## surface-fluorinated (-111)-oriented monoclinic HfO2 (fluorine areal density 18.3 nm⁻²), Al atom (bonded to O and 2 C, and to F of the surface) of intact adsorbed AlMe2(OiPr), coverage 0.76 × 10¹⁴ cm⁻²
r²SCAN+rVV10 results
remark: the surface is metastable, as it has a lower form; a bond of the surface opens
bond length Al-O: 1.93 Å
shortest bond length Al-C: 1.94 Å
longest bond length Al-C: 1.95 Å
bond length Al-F (to the surface): 1.83 Å
height above the adsorbate-free surface's top heavy atom: 1.3 Å

## sinoite (disilicon dinitride oxide), V_N–Al_Si, defect charge 0, C1 point symmetry
r2SCAN results
bond length Al-O (at the defect): 1.676 Å
net spin moment: 0 μB